WC gives cubic MoTi3 [Fm-3m] a magnetic moment per atom of 0.35 μB/atom.